TiSi2(001) (C54, bare) vs. SiO2 (amorphous, 4.1 OH/nm²), initial uptake of (ethylcyclopentadienyl)(pyrrolyl)ruthenium with no inhibitor, under 10 Pa of precursor
functional: transition-state theory on rev-vdW-DF2//r2SCAN+rVV10 (no better than guessing on published processes)
remark: this method missed its lab check on sticking probabilities; first steps on ideal surfaces, not a film's selectivity; one patch of a glass that a learned potential made; the slab has a lower form; this approach missed its lab check on selectivity; uptake on SiO2 is rough; uptake on TiSi2(001) may be too high
log₁₀ of the uptake selectivity ratio, TiSi2(001) over SiO2, at 250 °C: 5.6
log₁₀ of the uptake selectivity ratio, TiSi2(001) over SiO2, at 350 °C: 4.8